gaseous NbH, name: niobium monohydride | binary-encounter-Bethe (BEB) theory on Hartree-Fock orbitals with an ωB97M-V threshold (remark: not checked against measurements; Hartree-Fock's electronic state may differ from DFT's) | total electron-impact ionization cross section Q_ion(8 eV) 0.272 Å² | total electron-impact ionization cross section Q_ion(10 eV) 0.890 Å² | total electron-impact ionization cross section Q_ion(12 eV) 1.96 Å² | total electron-impact ionization cross section Q_ion(15 eV) 3.37 Å² | total electron-impact ionization cross section Q_ion(20 eV) 4.95 Å² | total electron-impact ionization cross section Q_ion(30 eV) 6.41 Å²
gaseous ZnEt2(PMe3), name: diethyl(trimethylphosphine)zinc | binary-encounter-Bethe (BEB) theory on Hartree-Fock orbitals with an ωB97M-V threshold (remark: not checked against measurements) | total electron-impact ionization cross section Q_ion(8 eV) 0.0535 Å² | total electron-impact ionization cross section Q_ion(10 eV) 0.732 Å² | total electron-impact ionization cross section Q_ion(12 eV) 1.57 Å² | total electron-impact ionization cross section Q_ion(15 eV) 3.94 Å² | total electron-impact ionization cross section Q_ion(20 eV) 9.71 Å² | total electron-impact ionization cross section Q_ion(30 eV) 18.2 Å²
gaseous MoO(Me-amd), name: (N,N'-dimethylacetamidinato)oxomolybdenum | binary-encounter-Bethe (BEB) theory on Hartree-Fock orbitals with an ωB97M-V threshold (remark: not checked against measurements; Hartree-Fock's electronic state may differ from DFT's) | total electron-impact ionization cross section Q_ion(8 eV) 0.225 Å² | total electron-impact ionization cross section Q_ion(10 eV) 0.622 Å² | total electron-impact ionization cross section Q_ion(12 eV) 1.29 Å² | total electron-impact ionization cross section Q_ion(15 eV) 2.84 Å² | total electron-impact ionization cross section Q_ion(20 eV) 6.57 Å² | total electron-impact ionization cross section Q_ion(30 eV) 12.5 Å²
gaseous WCp2H, name: bis(cyclopentadienyl)hydridotungsten | binary-encounter-Bethe (BEB) theory on Hartree-Fock orbitals with an ωB97M-V threshold (remark: not checked against measurements; Hartree-Fock's electronic state may differ from DFT's) | total electron-impact ionization cross section Q_ion(8 eV) 0.525 Å² | total electron-impact ionization cross section Q_ion(10 eV) 1.54 Å² | total electron-impact ionization cross section Q_ion(12 eV) 3.57 Å² | total electron-impact ionization cross section Q_ion(15 eV) 6.57 Å² | total electron-impact ionization cross section Q_ion(20 eV) 12.3 Å² | total electron-impact ionization cross section Q_ion(30 eV) 20.5 Å²
gaseous AlH2(NH3), name: amminedihydridoaluminium | binary-encounter-Bethe (BEB) theory on Hartree-Fock orbitals with an ωB97M-V threshold (remark: not checked against measurements) | total electron-impact ionization cross section Q_ion(8 eV) 0.694 Å² | total electron-impact ionization cross section Q_ion(10 eV) 1.36 Å² | total electron-impact ionization cross section Q_ion(12 eV) 2.12 Å² | total electron-impact ionization cross section Q_ion(15 eV) 3.36 Å² | total electron-impact ionization cross section Q_ion(20 eV) 4.96 Å² | total electron-impact ionization cross section Q_ion(30 eV) 6.93 Å²
gaseous ZrOI, name: iodooxozirconium | binary-encounter-Bethe (BEB) theory on Hartree-Fock orbitals with an ωB97M-V threshold (remark: not checked against measurements; Hartree-Fock's electronic state may differ from DFT's) | total electron-impact ionization cross section Q_ion(8 eV) 0.152 Å² | total electron-impact ionization cross section Q_ion(10 eV) 0.516 Å² | total electron-impact ionization cross section Q_ion(12 eV) 1.76 Å² | total electron-impact ionization cross section Q_ion(15 eV) 3.95 Å² | total electron-impact ionization cross section Q_ion(20 eV) 6.80 Å² | total electron-impact ionization cross section Q_ion(30 eV) 9.83 Å²
gaseous RhCp(PH3), name: (cyclopentadienyl)(phosphine)rhodium | binary-encounter-Bethe (BEB) theory on Hartree-Fock orbitals with an ωB97M-V threshold (remark: not checked against measurements; Hartree-Fock's electronic state may differ from DFT's; a ground state's spin is unsure) | total electron-impact ionization cross section Q_ion(8 eV) 0.378 Å² | total electron-impact ionization cross section Q_ion(10 eV) 1.25 Å² | total electron-impact ionization cross section Q_ion(12 eV) 2.48 Å² | total electron-impact ionization cross section Q_ion(15 eV) 4.65 Å² | total electron-impact ionization cross section Q_ion(20 eV) 9.18 Å² | total electron-impact ionization cross section Q_ion(30 eV) 15.5 Å²
gaseous Rh(allyl)(CO), name: (allyl)(carbonyl)rhodium | binary-encounter-Bethe (BEB) theory on Hartree-Fock orbitals with an ωB97M-V threshold (remark: not checked against measurements; Hartree-Fock's electronic state may differ from DFT's) | total electron-impact ionization cross section Q_ion(8 eV) 0.0832 Å² | total electron-impact ionization cross section Q_ion(10 eV) 0.508 Å² | total electron-impact ionization cross section Q_ion(12 eV) 1.45 Å² | total electron-impact ionization cross section Q_ion(15 eV) 3.10 Å² | total electron-impact ionization cross section Q_ion(20 eV) 6.16 Å² | total electron-impact ionization cross section Q_ion(30 eV) 10.9 Å²